First-principles data

Task: estimate the PBEsol+SOC result for tellurium replacing chlorine (site 6 of 6) in AlICl6 [P21, No. 4] (sublattice concentration 1/24).
Answer: total magnetic moment per cell 0.950 μ_B, maximum atom-resolved spin moment 0.401 μ_B and largest single-atom μ_orb (magnitude) 0.038 μ_B

Q: What does hybrid DFT (HSE06) give for Sc2RuSn [P4/mmm, No. 123]?
A: The computed E_gap is 0.00 eV.

Task: estimate the DFT-LDA result for zirconium replacing titanium (14-fold site) in Ti3Mo2Ni [P4/mmm, No. 123] (x_Zr = 16.7%).
Answer: electronic DOS in a window of about ±0.4 eV centered on the Fermi energy 1.118 states/eV per atom

Task: estimate the TASK result for a neutral N vacancy (site 3 of 3) in Ta3V2N5 [P-6m2] (40-atom cell).
Answer: electronic DOS in a window of about ±0.4 eV centered on the Fermi energy 0.158 states/eV per atom